Au2ScZn2Zr (P-3m1) / r2SCAN / avg. Bader vol. (Sc) 11.2 Å³ / avg. Bader vol. (Zr) 15.0 Å³ / avg. Bader vol. (Au) 25.3 Å³ / avg. Bader vol. (Zn) 14.8 Å³